{"formula": "CrRuFeGe", "sg": "R3m, No. 160", "case": "neutral ruthenium antisite on the chromium site, 32-atom cell, from the pure elements", "xc": "MACE-MPA-0+D3(BJ) (machine-learned potential)", "formation energy [eV]": 0.95}
{"formula": "Sc4BiAsSe2", "sg": "P2/m", "case": "neutral As vacancy, 32-atom cell, from the pure elements", "xc": "DFT-r2SCAN", "formation energy [eV]": 4.08}
{"formula": "Mg3Zn8Ga", "sg": "Cm, No. 8", "case": "neutral vacant magnesium site (next to 3 Ga, 1 Mg and 12 Zn), 36-atom cell, from the pure elements", "xc": "PET-OMAD-S (machine-learned potential)", "formation energy [eV]": 1.04}
{"formula": "HfAuZn4", "sg": "P6/mmm, No. 191", "case": "neutral gold antisite on the hafnium site, 36-atom cell, from the pure elements", "xc": "DFT-HSE06", "remark": "doubtful: it includes the strain energy of another functional's geometry", "formation energy [eV]": 1.16}
{"formula": "BiTeO4", "sg": "Cc, No. 9", "case": "neutral bismuth antisite on the tellurium site (6-fold site), 24-atom cell, from the pure elements", "xc": "mBEEF", "remark": "doubtful: it includes the strain energy of another functional's geometry", "formation energy [eV]": 2.87}
{"formula": "Ba2Ga3Sn", "sg": "Pmm2, No. 25", "case": "neutral vacant barium site (next to 10 Ga and 2 Sn), 24-atom cell, from the pure elements", "xc": "DFT-HSE06", "remark": "doubtful: it includes the strain energy of another functional's geometry", "formation energy [eV]": 2.96}
{"formula": "La2Zn4SnGe3", "sg": "P-4m2, No. 115", "case": "neutral tin antisite on the germanium site (4-fold site), 30-atom cell, from the pure elements", "xc": "r2SCAN+SOC", "formation energy [eV]": 0.19}
{"formula": "In5P3Sb2", "sg": "C2", "case": "neutral P-on-Sb antisite, 40-atom cell, from the pure elements", "xc": "r2SCAN+SOC", "remark": "doubtful: it includes the strain energy of another functional's geometry", "formation energy [eV]": -0.18}